Calculated properties

* LuTe3 [P3m1]: a learned potential, on a structure that the potential relaxed and DFT didn't MLIP-relaxed volume (no DFT relaxation) 32.25 Å³ per atom, formation energy from a machine-learning potential on its own relaxed structure without DFT relaxation -0.746 eV/atom, ML-potential decomposition energy (negative if stable, structure relaxed by the potential and not by DFT) 243 meV/atom
* PtLa [Pm-3m]: a learned potential, on a structure that the potential relaxed and DFT didn't MLIP-relaxed volume (no DFT relaxation) 23.84 Å³ per atom, formation energy from a machine-learning potential on its own relaxed structure without DFT relaxation -1.011 eV/atom, ML-potential decomposition energy (negative if stable, structure relaxed by the potential and not by DFT) 112 meV/atom; vs measured: PtLa (Cmcm): formation enthalpy -199 kJ/mol, or -1.03 eV/atom (298 K, high temperature calorimetry)
* SnIr8Y3 [P6_3/mmc]: a learned potential, on a structure that the potential relaxed and DFT didn't MLIP-relaxed volume (no DFT relaxation) 17.72 Å³ per atom, formation energy from a machine-learning potential on its own relaxed structure without DFT relaxation -0.591 eV/atom, ML-potential decomposition energy (negative if stable, structure relaxed by the potential and not by DFT) 80 meV/atom
* SrTaN2 [R-3m]: a learned potential, on a structure that the potential relaxed and DFT didn't MLIP-relaxed volume (no DFT relaxation) 13.05 Å³ per atom, formation energy from a machine-learning potential on its own relaxed structure without DFT relaxation -1.133 eV/atom, ML-potential decomposition energy (negative if stable, structure relaxed by the potential and not by DFT) 112 meV/atom